We ran HSE06-D3(BJ)//r2SCAN+rVV10 on the ligand transfer F* + Al(CH3)3 → CH3* + AlF(CH3)2, which hands CH3 to the added Hf atom (originally bonded to 6 F) on HfF4(100) with one added HfF4 unit (1.52 nm² cell) (remark: r2SCAN+rVV10 missed its lab check on barriers; a lower path may exist) and found that its E$_a$ from the adsorbed state is 0.59 eV, its transition-state energy relative to the separated reactants is -0.85 eV, its reverse barrier from the adsorbed products is 0.99 eV and its E$_a$,overall (largest rise from any state to a later one, incl. desorption) is 2.01 eV.
We ran r2SCAN+rVV10 on wurtzite-structure GaN with 16.7% of its cation sites occupied by Y (single-domain, fully relaxed Ga$_{40}$Y$_8$N$_{48}$ supercell, one special quasi-random structure) and found that its clamped-ion contribution to the piezoelectric constant e33 is -0.86 C/m², its piezoelectric tensor component e33, internal-displacement contribution is 2.22 C/m² and its elastic constant C33 without internal-strain relaxation is 388 GPa.
When the reactant complex of the gas-phase reaction Al(CH3CH(CH3)O)(CH3)2 + cyclo[OSiH2OSiH2] → Al(OSiH2OSiH2OCH(CH3)2)(CH3)2 (singlet; second reactant: a molecular model of a siloxane ring of two Si; surface modeled: silica) is calculated with ωB97M-V//ωB97X-D3(BJ) (remark: not checked against measurements), the relative enthalpy ΔH at 298 K (isolated reactants taken as zero) is -87.8 kJ/mol.
When ring-opening reaction of cyclo[C(CHC)CCCHCHCH]* to adsorbed CCHCHCHC(C)CHC over Ru(0001) is calculated with harmonic transition-state theory on optB88-vdW//rev-vdW-DF2 (remark: the same calculation in rev-vdW-DF2 missed its lab check on barriers), the log₁₀ of the forward rate constant k$_f$ (s⁻¹) at 200 °C is 3.4, the log₁₀ of the forward rate constant k$_f$ (s⁻¹) at 300 °C is 5.2, the log₁₀ of the forward rate constant k$_f$ (s⁻¹) at 400 °C is 6.4 and the base-10 logarithm of the reverse reaction rate constant in s⁻¹ at 300 °C is 3.2.
When the ($\mathrm{Si_{Ga}}$ + $\mathrm{Li_{Zn}}$) complex in InGaZnO$_4$ (P2/m) (Ga and Zn ordered in rows, charge +1, spin 1/2, about C1 symmetry, nucleus: In with 6 O at 2.15 to 2.25 Å, 3.11 Å from the atom with the most spin) is calculated with r2SCAN on HSE06 geometries, the e²Qq/h of ¹¹⁵In is 192 MHz and the ∫(ρ↑ − ρ↓) dV over the atom's Voronoi cell is -0.003 electrons.
We ran transition-state theory on optB88-vdW//r2SCAN+rVV10 on HfCl4 adsorbed on a full inhibitor layer of ethanethiol (bound by EtSH → C2H5S* + ½ H2; 6.1 per nm²) on pristine Cu(111) (lateral cell area 1.48 nm², under 10 Pa of gas) (remark: not checked against measurements; with estimated vibrations) and found that its lg θ$_{eq}$ for molecular adsorption at 250 °C, with no reactions considered is -9.5.
When the reaction CH3OH* → CH2OH* + H* on Ni-terminated δ-Ni2Si(100) (axes b < a < c) is calculated with harmonic transition-state theory on r2SCAN+rVV10//rev-vdW-DF2 (remark: the same calculation in rev-vdW-DF2 missed its lab check on barriers), the log₁₀ of the forward rate constant k$_f$ (s⁻¹) at 200 °C is 3.5, the log₁₀ of the forward rate constant k$_f$ (s⁻¹) at 300 °C is 5.0, the log₁₀ of the forward rate constant k$_f$ (s⁻¹) at 400 °C is 6.0, the log10 of the reverse reaction rate per site in s⁻¹ at unit coverages and 300 °C is 8.5 and the log10 of the reactive uptake coefficient per gas-surface collision at T = 300 °C is -2.8.
When an O atom (bonded to 2 In and 1 Ga; 3.03 Å from the defect) at interstitial H (charge -1; as H on metal; nearest metals In at 1.9 Å, In at 2.0 Å, Ga at 2.8 Å, Ga at 3.0 Å and In at 3.1 Å) in non-crystalline In–Ga–Zn oxide with [In]:[Ga]:[Zn] = 10:1:1 is calculated with DFT-r2SCAN (remark: such values missed their lab check; a learned potential made the glass; usually not the lowest form at this charge), the ¹⁷O QCC (C_Q) is 2.42 MHz and the EFG asymmetry parameter η is 0.26.
When an N atom (in N2, which has no bond to the surface; bonded to N; accepting an H bond from O; one of 2 alike) of reacted N2O (split into N2 (with no bond to the surface) and O (on Ti)) on O-terminated TiN(111) (1 ML of O on the sites of the next N layer, with H on one third of the O atoms) (θ = 1.08 nm⁻²) is calculated with r2SCAN on r2SCAN+rVV10 geometries (remark: an idealized termination; other products may be lower), the ground-state Bader charge of N is -0.25 e.
When an O vacancy in amorphous In-Ga-Zn oxide (In:Ga:Zn = 4:1:1) (Fermi level at the conduction band minimum, against ½O2) is calculated with DD-PBE0 (remark: a learned potential made the glass; not checked against measurements; some of its traps are shallow in r2SCAN, and may ionise in a larger cell), the std. dev. of formation energy over sites, q = 0 is 0.28 eV.
When the antipolar Pbca phase of ZrO$_2$ with Ba substituted on 6.25% of the cation sites and 3.12% of the O sites vacant for charge compensation (fully relaxed, single Zr$_{30}$Ba$_2$O$_{62}$ SQS) is calculated with DFT-PBEsol (remark: not checked against measurements), the shortest axis of the pseudocubic unit cell is 5.023 Å, the intermediate pseudocubic lattice constant is 5.137 Å and the maximum pseudocubic lattice parameter is 5.290 Å.
We ran DFT-r2SCAN on Si substituting for Co at the Σ9 (221)[1-10] symmetric tilt grain boundary in fluorite CoSi2 (antisite areal density 1/1.27 nm⁻²) (remark: not checked against measurements) and found that its impurity segregation energy at the most favourable site with respect to a substitutional lattice site in bulk CoSi$_2$ (negative = exothermic) is -0.22 eV.
When the wurtzite polymorph of ZnO missing 4.17% of its lattice oxygen with the resulting vacancies uncompensated (fully relaxed Zn$_{48}$O$_{46}$ supercell) is calculated with r2SCAN+rVV10, the (Z*$_{11}$ + Z*$_{22}$)/2 of Zn, mean, with axis 3 along c is 2.05 e, the mean Z*$_{zz}$ of Zn (z ∥ c) is 2.10 e, the (Z*$_{11}$ + Z*$_{22}$)/2 of O, mean, with axis 3 along c is -2.14 e and the mean Z*$_{zz}$ of O (z ∥ c) is -2.19 e.
When the sublimation In2(C6H14NO)2(Me)4(s) → In2(C6H14NO)2(Me)4(g) (C6H14NO has SMILES CNCC(C)(C)C[O-]) (hypothetical molecular crystal isostructural with its aluminum counterpart, space group P21/c, 2 formula units per primitive cell) is calculated with r2SCAN+rVV10//rev-vdW-DF2 (remark: the same calculation in rev-vdW-DF2 missed its lab check on differences between like compounds), the magnitude of the static lattice energy (vibrations neglected) is 146.7 kJ/mol and the heat of sublimation at 298 K (approximated as static energy − 2RT) is 141.7 kJ/mol.
When α-TiAu (at the r2SCAN equilibrium geometry) is calculated with DFT-r2SCAN, the (ρ₀λ)_a, constant mean free path is 11.3 ×10⁻¹⁶ Ω m², the ρλ along the c axis at constant λ is 27.1 ×10⁻¹⁶ Ω m² and the ρ×λ figure of merit (constant mean free path, from the isotropic average of the conductivity tensor) is 14.0 ×10⁻¹⁶ Ω m².
We ran r2SCAN+rVV10 on cation-deficient wurtzite Zn$_{0.67}$Mg$_{0.33}$O with 4.17% of cation sites vacant to compensate Y on 8.33% of cation sites (σ = 0, Zn$_{26}$Mg$_{16}$Y$_4$O$_{48}$ SQS (one configuration), homogeneous P reversal, wurtzite → h-BN-like → inverted wurtzite) (remark: includes an atom's hop to another site) and found that its P$_{sp}$ (half the switching charge along c) is 78.4 μC cm⁻², its average relative displacement of anions and cations on polarization reversal is 1.160 Å and its path-averaged effective charge of an anion is -2.01 e.
We ran PBE0-D3(BJ) on r2SCAN+rVV10 geometries on the reaction Si-O + HF → Si-F + H-O of one molecule with one Si-O bond in non-crystalline Si$_2$N$_2$O (a single 1.63 Å bond, picked for its low TS energy, between the attacked Si (bound to 3 O, 1 N) and the leaving O (bound to 2 Si, bond angle 122°)) (remark: barely checked against measurements; a learned potential made the glass; probably about 0.2 eV too low, to judge by coupled cluster on molecules; the attacked bond doesn't fully break) and found that its TS energy (relative to the isolated molecule and bare glass) is 0.42 eV and its energy barrier relative to the most stable pre-reaction complex at the bond is 0.90 eV.
When an inhibitor layer of benzaldehyde (bound by benzaldehyde → C7H5O* + ½ H2) on pristine W(110) (1.48 nm² periodic slab, molecular surface concentration 0.7 nm⁻²) is calculated with r2SCAN+rVV10, the mean O-W bond length to the surface is 1.97 Å, the mean C-W bond length to the surface is 2.37 Å, the average total Bader charge of the largest chemisorbed fragment of a molecule is -2.12 e and the dipole moment change per cell with respect to the uninhibited surface (positive end outward = positive) is 0.34 e Å.
When wurtzite ZnO with Ca on 8.33% of the cation sites (stress-free, one quasi-random Zn44Ca4O48 cell) is calculated with r2SCAN+rVV10, the Bader charge of Zn (average) is 1.28 e, the Bader charge of Ca (average) is 1.54 e and the Bader charge of O (average) is -1.30 e.
When gaseous GaH2I (name: dihydridoiodogallium) is calculated with ωB97M-V without VV10//ωB97X-D3(BJ), the net dipole moment is 1.60 D.
We ran optB88-vdW//rev-vdW-DF2 on MoBr$_4$* on N-precovered Mo(110), 8.0 N nm⁻² (slab cell with a surface area of 1.12 nm²) (remark: the same calculation in rev-vdW-DF2 missed its lab check on clean surfaces; the layer rearranges into a higher form than its reference, and a lower one may exist; an adsorbed state may be short-lived; it may split as it lands) and found that its adsorbate binding energy (negative = attractive) is -3.35 eV and its change in adsorbate binding energy from the clean surface (positive = weakened, negative = strengthened) is 2.88 eV.
When an In atom (bonded to 5 O; 2.76 Å from the defect) at interstitial H (charge +1; as a hydroxyl; nearest metals Zn at 2.5 Å, Zn at 2.6 Å, In at 2.8 Å, Zn at 2.8 Å and Zn at 2.9 Å) in non-crystalline In–Ga–Zn oxide with [In]:[Ga]:[Zn] = 1:1:2 is calculated with LAK on r2SCAN geometries (remark: such values missed their lab check, which had only other elements; a learned potential made the glass), the ¹¹⁵In nuclear quadrupole coupling constant (C_Q) is -269 MHz.
When gaseous CF3SF5 (name: trifluoromethylsulfur pentafluoride) is calculated with ωB97M-V//ωB97X-D3(BJ) (remark: probably too low, as the hole spreads too widely), the first vertical ionization energy is 13.69 eV.
When $\mathrm{W_{Ti}}$ in rutile TiO$_2$ (charge +1, spin 1/2, about D2h symmetry, nucleus: W with 6 O at 1.91 to 1.98 Å, part of the defect and with the most spin) is calculated with DFT-HSE06 (remark: transition-metal guests' couplings missed their lab check; much of the isotropic part may be the PAW potential's error; the PAW potential made test molecules' isotropic parts too large; the orbital term is left out, and may be large; the isotropic part lacks core polarization; in a test radical the isotropic part was over 25% off the all-electron value), the smallest-magnitude principal value of A(¹⁸³W) is -72.8 MHz, the ¹⁸³W A-tensor principal component with the second-largest absolute value is -79.4 MHz and the ¹⁸³W principal hyperfine coupling constant of largest magnitude is -167 MHz.
We ran transition-state theory on r2SCAN+rVV10 on the etch step (*Si)2(*SiCl)GeCl + HCl(g) → (*Si)2GeCl2 + *SiHCl (HCl breaking the Ge-Si dimer bond) on Si0.5Ge0.5(100)-(2×1), with one Cl on each dimer atom (at a site where one Ge atom starts bonded to Cl at 2.16, Si at 2.40, Si at 2.41, Si at 2.46 Å, 1.22 nm² cell) (remark: this method missed its lab check on barriers; one random arrangement of the alloy) and found that its log10 r (r in s⁻¹ per free site) from the gas phase at 1 Torr, 25 °C is -22.3, its log10 r (r in s⁻¹ per free site) from the gas phase at 1 Torr, 250 °C is -11.6, its log10 r (r in s⁻¹ per free site) from the gas phase at 1 Torr, 600 °C is -5.8 and its log10 of the first-order rate constant in s⁻¹ for reaction of the adsorbed reactant at 25 °C is -15.7.
When gaseous MoCl(CO)3⁺ (triplet, cation of: tricarbonylchloromolybdenum) is calculated with B2GP-PLYP-D3(BJ)//ωB97X-D3(BJ), the triplet-to-singlet electronic energy change is 0.15 eV and the electronic energy difference E(quintet) − E(triplet) is 0.46 eV.
When S monovacancy in a freestanding 2H-phase WS$_2$ monolayer is calculated with r2SCAN+rVV10, the stable defect charge q (E$_F$ = midgap) is 0.00 e.
When the conversion of hexafluoroacetylacetonate and N$_2$H$_4$ to hexafluoroacetylacetone (enol) and NH$_2$NH on iridium (211) (all species adsorbed) (Hhfac: hexafluoroacetylacetone (enol), hfac: hexafluoroacetylacetonate) is calculated with optB88-vdW//rev-vdW-DF2 (remark: the same calculation in rev-vdW-DF2 missed its lab check), the activation energy E$_a$ (reference: reactants adsorbed separately) is 0.52 eV.
When 2H-WS2 (P63/mmc) with P on 2.08% of the S sites (7.7×10²⁰ cm⁻³) (bulk layered crystal, periodic array of neutral dopants, at the undoped r2SCAN+rVV10 lattice, no spin-orbit coupling) is calculated with TASK on r2SCAN+rVV10 geometries (remark: the same calculation in HSE06 missed its lab check), the calculated band gap change of the undoped host at the same hole concentration in a jellium background is 0.005 eV, the Drude effective mass of the pure host with as many valence-band holes on a homogeneous negative background is 0.761 m_0 and the ħω_p (unscreened, undoped host with jellium background, equal hole density) is 1.18 eV.
We ran PBEsol (partly with r2SCAN force constants) + T-matrix and Boltzmann transport on $\mathrm{Al_{Ge}}$ in rutile GeO$_2$ (P4$_2$/mnm) (q = -1, without phonon-carrier scattering, orientational average) (remark: the same calculation in r2SCAN missed its lab check on dopants that give free carriers; the defect's scattering is probably a little low) and found that its κ$_{lat}$(300 K) at a defect concentration of 1×10¹⁷ cm⁻³ is 44.9 W m-1 K-1, its phonon thermal conductivity at 300 K and a defect density of 1 × 10¹⁸ cm⁻³ is 44.9 W m-1 K-1, its phonon thermal conductivity at 300 K and a defect density of 1 × 10¹⁹ cm⁻³ is 44.6 W m-1 K-1, its lattice thermal conductivity (LTC) with 1 × 10^20 defects/cm^3 at T = 300 K is 41.6 W m-1 K-1 and its lattice part of the thermal conductivity at 300 K with 1 × 10²¹ defects per cm³ is 29.6 W m-1 K-1.
We ran r2SCAN+rVV10 on the reaction O-HfCl3* + H2O → O-HfCl2(OH)* + HCl (co-reactant's ligand exchange; following O-H* + HfCl4 → O-HfCl3* + HCl; the grafted Hf is bonded to one O and one OH of the surface) on amorphous HfO2 with 6.7 OH per nm² (1.19 nm² cell) (remark: not checked against measurements; one patch of a glass that a learned potential made) and found that its reactant adsorption energy (negative if bound) is -0.94 eV, its net reaction energy including product desorption, from separated reactants to separated products is 0.41 eV, its energy of the separated products relative to the separated reactants, at the best site found is -0.01 eV, its ΔE$_{rxn}$ from the separated reactants to the adsorbed products, prior to desorption is -0.07 eV and its ΔE$_{des}$ of the gaseous product is 0.48 eV.
We ran DFT-HSE06 on $\mathrm{Sc_{Si}}$ in diamond cubic Si (Fd-3m) (energetically preferred configuration in each charge state) and found that its relaxation volume of the defect with charge 0 is 12.7 Å^3, its formation energy sensitivity to equibiaxial tensile strain in the (001) plane for the defect with charge 0, ∂E$_{form}$/∂ε is -98 meV/%, its lowest slope of formation energy vs. tensile strain among defect orientations, uniaxial stress along [110], charge 0 is -51 meV/% and its dE_f/dε for uniaxial stress ∥ [110] (ε > 0 in tension, q = 0, max. over orientations) is -40 meV/%.